Simulation summary

1. Mn3Sn (P63/mmc, no. 194): r2SCAN magnetic moment per atom 2.3 μ_B/atom
2. MoSTe (P3m1, no. 156), (0001) biaxial strain, ε = -1%: rVV10 E_strained − E_unstrained 2.519 meV/atom, mean in-plane stress σ_∥ (positive = tensile) -1.848 GPa
3. Mg2ZnO3 (P-3m1, no. 164): SevenNet-0 (machine-learned potential) V/N 10 A^3/atom
4. Sr2MgWO6 (I4/m, no. 87): LDA electron effective mass 1.16 m_e
5. Ga3AlAs3Sb (Pm): GFN1-xTB (tight binding) lowest q = 0 optical phonon frequency ν_opt (minus sign if imaginary) 14.59 cm-1
6. Mo2Sn3S10 (C2/m, no. 12), +2.4% uniaxial deformation along [010], cell otherwise fixed: rev-vdW-DF2 average nearest-neighbour interatomic distance 2.514 angstrom, shortest center-to-vertex distance in the Sn coordination polyhedron 2.547 angstrom, maximum first-shell bond length around tin 2.613 angstrom
7. WSe3 (P4/nmm, no. 129): PBEsol density ρ 5.232 g/cm3, average nearest-neighbour interatomic distance 2.340 angstrom, lattice parameter a 6.631 angstrom, c 6.074 angstrom, mean first-shell distance at the Se site 2.392 angstrom
8. ZrSiC2 (Cm), at 1.5 GPa: HSE06@PBE calculated lowest direct bandgap 0.902 eV
9. ordered In0.25Ga0.75Te (P3m1, no. 156): r²SCAN+D3(BJ) harmonic mean of the directional hole effective masses 0.225 m_e
10. Sn2HfGeAs4 (Cm, no. 8): PBE formation enthalpy 0.0 eV per atom
11. Ag2AlBC2 (P-6m2, no. 187), under 2 GPa pressure: PBEsol electronic DOS in a window of about ±0.2 eV centered on the Fermi energy 0.222 states/eV per atom
12. Sr2MgTeO6 (C2/m, no. 12): PBEsol electron effective mass 0.44 m_e